Calculations on La2Ni4AlSn3 (space group P-4m2) with DFT-r2SCAN yield an absorption cross section per unit volume of a small sphere in water from 400 to 700 nm of 21 μm²/μm³ and an absorption cross section per unit volume of a small sphere in water from 700 to 1350 nm of 8.2 μm²/μm³.
With DFT-r2SCAN, we obtain for Sr2LaCu9 (space group R-3m) an absorption cross section per unit volume of a small sphere in water from 400 to 700 nm of 25 μm²/μm³ and an absorption cross section per unit volume of a small sphere in water from 700 to 1350 nm of 4.5 μm²/μm³.
Calculations on La2MgRuC (space group P4/mmm) with DFT-r2SCAN yield an absorption cross section per unit volume of a small sphere in water from 400 to 700 nm of 21 μm²/μm³ and an absorption cross section per unit volume of a small sphere in water from 700 to 1350 nm of 5.5 μm²/μm³.
Calculations on PtCu4 (space group I4/m) with DFT-r2SCAN yield an absorption cross section per unit volume of a small sphere in water from 400 to 700 nm of 20 μm²/μm³ and an absorption cross section per unit volume of a small sphere in water from 700 to 1350 nm of 4.7 μm²/μm³.